Calculated properties

According to PBE, a (001)-oriented film of CoAl6 (about 13 Å thick, with Ti for the outermost Al) has a work function of 3.30 eV.
At the RPBE level, the (100) face of t-hafnium oxide (9.0 Å film) (remark: doubtful: it includes the strain energy of another functional's geometry) shows a surface energy per unit area of 1.23 J/m².
At the SevenNet-0 (machine-learned potential) level, neutral interstitial Ag in Au2Ag (Immm) (27-atom cell, Ag-rich) shows an E_f of 3.78 eV.
According to PW91, the (110) face of rock-salt silver chloride (Fm-3m) (9.6 Å film) has a CBM depth below vacuum of 4.62 eV. Experiment gives AgCl (Fm-3m) an electron affinity of 3 eV.
According to PBEsol, a neutral Pb vacancy (site 4 of 5) in Pb5HfTi4O15 (Cm) (25-atom cell, from the pure elements) has an E_f of 4.83 eV.
At the PBE level, the (100) face of W2MoSi6 (C2/m) (11.8 Å film) shows a surface energy per unit area of 2.40 J/m².
According to r2SCAN+rVV10, a 2D form of WSSe (R3m) (1 layer) (remark: doubtful) has a CBM depth below vacuum of 3.33 eV.
At the PBEsol level, the (10-10) face of wurtzite gallium arsenide (3.5 Å film) shows a surface energy per unit area of 0.51 J/m². When GaAs (zinc-blende, F-43m) is measured, the surface energy is 0.86 J/m² ((110) face).
At the r²SCAN level, GePbSi2C3Sn (Pm) shows an enthalpy of formation of 0.57 eV per atom.
According to PBE+rVV10L, the (110) face of Li2AuGa (F-43m) (4.4 Å film) has a calculated bandgap of 0.00 eV.
According to PBEsol, neutral interstitial Si in GeSi2O6 (C2) (36-atom cell) has a maximum displacement of a host atom from its unrelaxed position of 1.691 angstrom.
According to LAK, As replacing Ge (site 2 of 6) in PbSi5Ge6 (P3m1) (1 in 18) (remark: doubtful) has an electronic density of states near the Fermi level (within about 0.4 eV) of 0.190 states/eV per atom.
According to PBE, the (11-20) surface of HfWC (P3m1) (4.6 Å film) has a work function of 3.51 eV.
According to PBE+D3(BJ), HfSSe (P3m1) has a lattice constant a of 3.656 angstrom and a length of lattice vector c of 5.929 angstrom.
According to PET-OMAD-S (machine-learned potential), the (010) face of In2AlP3 (Imm2) (12.2 Å film) has a surface energy per unit area of 0.73 J/m².
At the vdW-DF-C09 level, CrB-type nickel monoboride shows an electronic density of states near the Fermi level (within about 0.4 eV) of 0.334 states/eV per atom.
At the PBE level, GaAlO3 (R-3) shows a lattice constant a of 4.922 angstrom, a length of lattice vector c of 13.38 angstrom, a volumetric mass density of 5.135 g/cm³, a mean nearest-neighbour (NN) spacing of 1.896 angstrom and a minimum nearest-neighbour distance of 1.888 angstrom.
At the PBE level, Zn2SSe (P3m1) shows an enthalpy of formation of -0.75 eV per atom.
At the PET-MAD-S 1.6 (machine-learned potential) level, the (11-20) face of sodium niobate (NaNbO3) (R3c) (8.2 Å film) shows a surface energy per unit area of 1.11 J/m².
At the RPBE+D3 level, Te replacing Se (next to 3 In) in InGaSe2 (R3m) (1 in 14) (remark: doubtful: it includes the strain energy of another functional's geometry) shows an energy of substitution of 0.58 eV.
At the PBEsol level, a neutral Pt vacancy in Mg2PtAg (P4/mmm) (32-atom cell, from the pure elements) shows an E_f of 1.75 eV.
At the PBEsol level, the (100) face of HfZrAs4 (Pmn21) (3.7 Å film) shows a mean nearest-neighbour (NN) spacing of 2.559 angstrom, a film thickness measured between the outermost atomic centers of 2.482 angstrom and a minimum nearest-neighbour distance of 2.488 angstrom.
At the MEAM (force field) level, FeCo4 (C2/m) shows a bulk modulus K of 205 GPa.
At the PBE+D3(BJ) level, a sheet of WMoSTe3 (Cm) (3 layers) (remark: doubtful) shows an ionization potential (IP) of 5.06 eV.